* 4H-SiC (space group #186), F–vacancy defect pair (F(i)–V(Si)), 4H polytype, charge -1, spin 1, on the hexagonal site of Si, about Cs symmetry, nucleus: C with 4 Si at 1.87 to 1.90 Å, 2.89 Å from the atom with the most spin, mean of 2 alike: HSE06 hybrid DFT ¹³C isotropic hyperfine parameter a_iso 7.33 MHz, axial component b of the carbon-13 hyperfine tensor (A∥ = a + 2b) 1.47 MHz, Voronoi spin population of the atom 0.026 electrons, s-orbital spin population in the atom's PAW sphere 0.003 electrons, p-orbital spin population in the atom's PAW sphere 0.014 electrons